Calculated properties

With r2SCAN+rVV10, we obtain for Au3Bi2Sb (Cmcm) a Vzz(Bi) of 5.85 ×10²¹ V/m², a Bi quadrupolar asymmetry parameter ηQ of 0.77, a magnitude of e²qQ/h at the Bi site of 59.7 MHz, a highest nuclear quadrupole resonance frequency of bismuth of 9.46 MHz, a Vzz(Sb) of -4.03 ×10²¹ V/m² and a Sb quadrupolar asymmetry parameter ηQ of 0.38.
With r2SCAN, we obtain for Mg2RhPt (P4/mmm) a Vzz(Mg) of 0.06 ×10²¹ V/m², a Mg quadrupolar asymmetry parameter ηQ of 0.00, a magnitude of e²qQ/h at the Mg site of 0.277 MHz, a highest nuclear quadrupole resonance frequency of magnesium of 0.083 MHz, a Vzz(Rh) of 1.40 ×10²¹ V/m² and a Rh quadrupolar asymmetry parameter ηQ of 0.00.
With r2SCAN, we obtain for CdReO4Cl (C2/m) a Vzz(Cl) of -10.2 ×10²¹ V/m², a Cl quadrupolar asymmetry parameter ηQ of 0.31, a magnitude of e²qQ/h at the Cl site of 20.2 MHz and a highest nuclear quadrupole resonance frequency of chlorine of 10.2 MHz.
With r2SCAN, we obtain for VRhIr2 (Cmcm) a Vzz(V) of -1.71 ×10²¹ V/m², a V quadrupolar asymmetry parameter ηQ of 0.11, a magnitude of e²qQ/h at the V site of 2.15 MHz, a highest nuclear quadrupole resonance frequency of vanadium of 0.460 MHz, a Vzz(Rh) of -2.70 ×10²¹ V/m² and a Rh quadrupolar asymmetry parameter ηQ of 0.58.